Computed values

- CdNa2O4Si [#82]: DFT (r2SCAN) E_hull 23 meV atom⁻¹, E_coh 4.61 eV/atom, crystal density 3.80 g/cc
- HgBeTe2 [Pmc21]: r2SCAN+rVV10 valence-band separation E_v1 − E_v2 0.25 eV
- F8PbSr2 [#8]: r2SCAN shifted to the HSE06 gap long-wavelength refractive index 1.61, electronic contribution to the dielectric constant 2.58, refractive index at 589 nm 1.63, birefringence Δn at long wavelengths 0.043, birefringence at a wavelength of 589 nm 0.052, V-number 38
- Y2Mo2Si2C [C2/m]: DFT (r2SCAN) C44 110 GPa, C55 85.8 GPa, C66 80.0 GPa, C15 33.3 GPa, C25 -0.6 GPa, C35 1.0 GPa